Relaxed structures from a DFT study of the etch step (*O)3SiF + H2O(g) → (*O)2SiF(OH) + *OH (H2O breaking the Si-O back bond; biaxially strained by -2%) on α-cristobalite SiO2(101) with 4.9 single silanols per nm²

They can include metastable forms, forms that only their symmetry keeps from distorting, and reference structures, such as a clean host or a free molecule. Many lattices were held, and may come from another functional. Learned potentials proposed many of the starting structures, and made any amorphous part.

A slab (1 F, 17 H, 64 O and 32 Si atoms), relaxed in r2SCAN+rVV10 with the first 40 atoms held:
114
Lattice="12.5996 0 0 -2.0113 12.438 0 0 0 25" pbc="T T F"
H 6.938 2.757 6
H 3.285 5.867 6
H -0.367 8.976 6
H 8.58 12.086 6
H 1.695 0.18 6.474
H 10.642 3.29 6.474
H 6.989 6.399 6.474
H 3.337 9.509 6.474
O 5.743 1.08 7.332
O 2.09 4.19 7.332
O 11.037 7.299 7.332
O 7.385 10.409 7.332
Si 6.457 2.491 7.355
Si 2.805 5.601 7.355
Si -0.848 8.71 7.355
Si 8.099 11.82 7.355
Si 2.209 0.289 7.843
O 9.081 0.508 7.774
Si 11.156 3.398 7.843
O 5.428 3.617 7.774
Si 7.503 6.507 7.843
O 1.776 6.727 7.774
Si 3.85 9.617 7.843
O 10.723 9.836 7.774
O 0 2.76 7.898
O 8.947 5.869 7.898
O 5.294 8.979 7.898
O 1.641 12.088 7.898
Si 5.127 0.017 8.345
O 2.335 1.803 8.29
Si 1.474 3.126 8.345
O 11.282 4.912 8.29
Si 10.421 6.236 8.345
O 7.629 8.022 8.29
Si 6.769 9.345 8.345
O 3.977 11.131 8.29
O 7.649 2.526 8.414
O 3.997 5.635 8.414
O 0.344 8.745 8.414
O 9.291 11.854 8.414
Si 8.922 1.668 8.889
O 10.219 2.617 8.916
Si 5.271 4.779 8.89
O 6.567 5.731 8.911
Si 1.618 7.888 8.891
O 2.915 8.841 8.911
Si 10.567 10.997 8.891
O -0.736 11.949 8.911
O 5.181 0.644 9.837
O 1.479 3.793 9.814
O 10.424 6.905 9.816
O 6.824 9.992 9.819
O 8.678 1.063 10.378
O 5.06 4.188 10.378
O 1.396 7.315 10.384
O 10.362 10.421 10.385
H 5.077 11.679 10.838
O -0.014 2.131 11.198
Si 0.747 3.561 11.226
O 8.904 5.282 11.208
Si 9.694 6.696 11.234
O 5.342 8.294 11.223
Si 6.055 9.745 11.214
Si 4.427 0.475 11.254
O 1.706 11.462 11.278
O 4.915 10.892 11.376
O 3.326 1.645 11.46
O -0.297 4.758 11.514
O 8.667 7.906 11.528
Si 9.182 1.324 11.909
Si 5.53 4.369 11.923
Si 1.881 7.5 11.923
Si 10.835 10.637 11.925
O 3.326 6.823 12.143
O 10.613 0.631 12.158
O 9.415 2.896 12.202
O 6.982 3.702 12.163
O -0.313 9.984 12.182
O 5.726 5.922 12.318
O 2.078 9.056 12.316
O -1.581 12.201 12.287
O 5.501 0.697 12.432
Si 12.139 1.106 12.379
O 1.858 3.616 12.404
Si 8.498 4.219 12.368
O 10.811 6.732 12.408
Si 4.852 7.279 12.398
O 7.136 9.863 12.414
Si 1.222 10.42 12.427
Si 3.144 2.679 12.706
Si -0.497 5.811 12.734
Si 8.446 8.962 12.744
O 8.111 0.653 12.905
O 4.446 3.622 12.859
O 0.801 6.763 12.876
O 9.742 9.919 12.879
Si 6.646 0.427 13.529
O -0.253 1.848 13.816
O 8.719 4.914 13.822
O 5.02 8.022 13.831
H 4.776 10.639 13.889
O 1.422 11.136 13.878
O 2.754 1.866 14.063
O 11.722 5.009 14.1
O 8.074 8.17 14.117
H 3.102 0.972 14.189
H 0.656 1.803 14.159
H -0.543 4.106 14.199
H 9.631 4.884 14.157
H 8.435 7.282 14.242
H 5.92 8.047 14.193
H 2.315 11.068 14.254
O 4.411 11.443 14.277
F 6.418 1.5 14.661

A slab (1 F, 17 H, 64 O and 32 Si atoms), relaxed in r2SCAN+rVV10 with the first 40 atoms held:
114
Lattice="12.5996 0 0 -2.0113 12.438 0 0 0 25" pbc="T T F"
H 6.938 2.757 6
H 3.286 5.867 6
H -0.367 8.976 6
H 8.58 12.086 6
H 1.695 0.18 6.474
H 10.642 3.29 6.474
H 6.99 6.399 6.474
H 3.337 9.509 6.474
O 5.743 1.08 7.332
O 2.09 4.19 7.332
O 11.037 7.299 7.332
O 7.384 10.409 7.332
Si 6.457 2.491 7.355
Si 2.805 5.601 7.355
Si -0.848 8.71 7.355
Si 8.099 11.82 7.355
Si 2.209 0.289 7.843
O 9.081 0.508 7.774
Si 11.156 3.398 7.843
O 5.428 3.617 7.774
Si 7.503 6.508 7.843
O 1.776 6.727 7.774
Si 3.85 9.617 7.843
O 10.723 9.836 7.774
O 0 2.76 7.898
O 8.947 5.869 7.898
O 5.294 8.978 7.898
O 1.641 12.088 7.898
Si 5.127 0.017 8.345
O 2.335 1.803 8.29
Si 1.474 3.126 8.345
O 11.282 4.912 8.29
Si 10.421 6.236 8.345
O 7.63 8.022 8.29
Si 6.769 9.345 8.345
O 3.977 11.131 8.29
O 7.65 2.526 8.414
O 3.997 5.635 8.414
O 0.344 8.745 8.414
O 9.291 11.854 8.414
Si 8.923 1.668 8.891
O 10.22 2.62 8.912
Si 5.272 4.777 8.892
O 6.568 5.729 8.912
Si 1.617 7.887 8.891
O 2.915 8.847 8.926
Si 10.567 10.999 8.889
O -0.732 11.947 8.914
O 5.157 0.667 9.824
O 1.492 3.786 9.817
O 10.43 6.891 9.822
O 6.771 9.988 9.824
O 8.703 1.074 10.376
O 5.059 4.183 10.38
O 1.394 7.31 10.383
O 10.366 10.418 10.383
O 0.011 2.094 11.186
Si 0.766 3.527 11.227
O 8.94 5.234 11.217
Si 9.716 6.657 11.245
O 5.47 8.127 11.171
Si 6.059 9.64 11.227
H 3.969 10.389 11.203
Si 4.468 0.449 11.259
O 1.864 11.374 11.289
O 3.291 1.535 11.499
O -0.283 4.716 11.525
O 8.685 7.862 11.548
O 4.83 10.661 11.547
Si 9.202 1.278 11.904
Si 5.545 4.293 11.927
Si 1.903 7.454 11.918
Si 10.857 10.62 11.917
O 10.64 0.587 12.139
O 7.007 3.637 12.127
O 3.356 6.782 12.092
O -0.276 9.977 12.14
O 9.439 2.845 12.247
O 2.106 9.008 12.333
O -1.552 12.177 12.304
O 5.535 0.712 12.427
Si 12.156 1.077 12.372
O 1.88 3.569 12.403
Si 8.516 4.166 12.37
O 5.73 5.824 12.4
O 10.84 6.7 12.414
Si 4.89 7.197 12.379
O 7.164 9.84 12.391
Si 1.255 10.38 12.433
Si 3.142 2.607 12.719
Si -0.476 5.77 12.744
Si 8.469 8.941 12.743
O 4.469 3.516 12.846
O 8.148 0.573 12.895
O 0.833 6.714 12.876
O 9.777 9.886 12.873
Si 6.679 0.405 13.517
O -0.249 1.832 13.806
O 8.701 4.876 13.823
O 5.014 8.007 13.779
H 4.696 10.629 13.81
O 1.425 11.105 13.881
O 2.74 1.829 14.094
O 11.751 4.973 14.114
O 8.085 8.172 14.126
H 3.07 0.929 14.223
H 0.658 1.785 14.156
H -0.543 4.057 14.192
H 9.602 4.837 14.181
H 5.903 8.068 14.162
H 2.327 11.091 14.246
H 8.431 7.28 14.259
O 4.389 11.426 14.263
F 6.491 1.486 14.65
